Computed values

* SrBi2O6 in P-31m, antisite Sr on the Bi sublattice: r²SCAN with HSE06 band edges (remark: further charges may be stable) unpaired electrons (charge +3) 0.00, unpaired electrons (charge +2) 1, unpaired electrons (charge +1) 0.00, unpaired electrons (charge -2) 1, unpaired electrons (charge -3) 0.00
* ferroelectric orthorhombic HfO2, vacancy-Zr pair (Vac_Hf–Zr_Hf): HSE06 (remark: Zr_Hf–v_Hf(0) has rearranged away from the named sites; the host may rearrange around Zr_Hf–v_Hf(0); Zr_Hf–v_Hf can rearrange into a lower defect; v_Hf(0) can rearrange into a lower defect; the host may rearrange around v_Hf(0); v_Hf can rearrange into a lower defect) binding energy (positive if they attract) (Zr_Hf(0) + v_Hf(0) → Zr_Hf–v_Hf(0)) 0.04 eV
* Bi10Mo3O24 in C2, Cl on the O site, direct coordinates 0.18 0.14 0.84, Wyckoff symbol 4c: r²SCAN with HSE06 band edges (remark: further charges may be stable) unpaired electrons (charge +1) 0.00, unpaired electrons (charge 0) 1
* cubic ZrOS, F on the O site: HSE06 (remark: further charges may be stable) transition level above valence band (+1/0) 3.35 eV, transition level below conduction band (+1/0) 0.19 eV
* MgGa2Se2S2 in R-3m, N on the S site: r²SCAN+rVV10 with HSE06 band edges (remark: further charges may be stable) unpaired electrons (charge 0) 1, unpaired electrons (charge -1) 0.00
* yavapaiite-type BaGe(PO4)2 in C2/m, O interstitial: DD-RSH-CAM transition level above valence band (+1/0) 3.19 eV, transition level below conduction band (+1/0) 5.90 eV, transition level above valence band (0/-2) 5.13 eV, transition level below conduction band (0/-2) 3.96 eV
* Ta2Pt3Se8 in Pbam, Ta interstitial: r²SCAN with HSE06 band edges (remark: further charges may be stable) unpaired electrons (charge +3) 2, unpaired electrons (charge +2) 3
* bixbyite In2O3 in Ia-3, Zr on In's site next to interstitial H: r2SCAN binding energy (positive if they attract) (Zr_In(+1) + H_i(+1) → Zr_In–H_i(+2)) -0.33 eV
* SrPtIn2 in Cmcm, neutral Sr vacancy defect, Sr-rich: r2SCAN unrelaxed formation energy 2.79 eV, change of net moment 0.0 μB
* CaYCuS3(010) surface in Cmcm, outermost layer Ca, subsurface 2 S, from the bulk band edges: r2SCAN electron affinity 1.97 eV
* NbPd3Zn2 in P4/mmm, (103) surface, ending in NbPd3Zn2 over NbPd3Zn2: r2SCAN tensile surface stress averaged over directions 2.3 N/m
* Ca2ZrS4(111) surface in Pbam, outermost layer 2 S, subsurface Ca, from the bulk band edges: HSE06 ionization potential 5.84 eV
* InGaO3 II, Mg on the In site: r²SCAN with HSE06 band edges transition level above valence band (0/-1) 0.94 eV, transition level below conduction band (0/-1) 2.33 eV
* Pt(SO4)2 in P21/c: r²SCAN+rVV10 exfoliation energy 12.1 meV/Å², exfoliation energy 20 meV/atom, layer ionisation energy 9.34 eV
* Zn2SeS in P3m1, N on the Se site, at the chemical potential limit most favorable to the defect: r²SCAN with HSE06 band edges formation energy with Fermi level in mid gap 1.42 eV
* CaPdIn in Pnma, (001) surface, ending in In over Pd: r2SCAN work function 3.84 eV